Calculated properties

Q: What does TASK give for a nanosheet of W2Se3Te (#10) (2 monolayers)?
A: The hole mass (harmonic mean over directions) is 0.912 m_e.

Task: estimate the GGA-PBEsol result for a (0001) slab of Ca3Mg4Y2 (thickness: approx. 10 Å, indexing: ordered cell, substitution: Ba for outermost Ca).
Answer: mean distance to the nearest neighbour 3.304 Å, height between the outermost atoms 9.660 Å and distance from a replaced site to the nearest atom of the rest of the film 3.587 Å